First-principles data

According to N12, C<sub>4</sub>H<sub>3</sub>N<sub>3</sub> (space group Pc, No. 7) (+1.5% uniaxial strain along [001]) (remark: doubtful) has an electron effective mass of 3.45 electron masses.

At the HLE17 level, CuHS (space group Aem2, No. 39) shows an electron effective mass of 0.38 electron masses.

According to HSEsol, ordered AlAs<sub>0.75</sub>Sb<sub>0.25</sub> (space group R3m, No. 160) (-2% uniaxial strain along [0001]) has an electron effective mass of 0.31 electron masses.

According to r2SCAN+rVV10, Xe (space group Fm-3m) (at 4 GPa) has an electron effective mass of 0.44 electron masses.

According to PBEsol, Cs3KO6Rb2 (space group Imm2, No. 44) (biaxial ε∥ = +1.2%, (001) plane) has an electron effective mass of 0.60 electron masses.

At the GLLB-SC level, BaTiO<sub>3</sub> (barium titanium oxide) (space group Amm2, No. 38) (+1.8% shear strain between [001] and [010]) shows an electron effective mass of 0.98 electron masses. Experimentally, unstrained BaTiO3 (P4mm) has an electron mass of 6.5 m_e.

At the PBEsol level, Zn2SiO4 (space group I-42d) shows an electron effective mass of 0.33 electron masses.

According to TPSS, KAsZr2O6 (space group Amm2) (at 6 GPa) has an electron effective mass of 0.99 electron masses.

According to LDA, Pb<sub>2</sub>HgS<sub>2</sub>I<sub>2</sub> (space group C2/m, No. 12) has an electron effective mass of 0.26 electron masses.

According to HSE06, LiTiRhSn intermetallic (space group F-43m, No. 216) (on the lattice of LiZrRhSn) has an electron effective mass of 4.85 electron masses.

At the r2SCAN level, Nb<sub>2</sub>O<sub>5</sub> (niobium oxide) (space group C2/m, No. 12) (+1.12% shear strain between [100] and [010]) shows an electron effective mass of 0.76 electron masses. As measured, Nb2O5 (α) has an electron mass of 4 m_e (oxygen-deficient, n-type, Seebeck effect).

At the PBEsol level, Al7As3Sb4 (space group R3) shows an electron effective mass of 0.33 electron masses.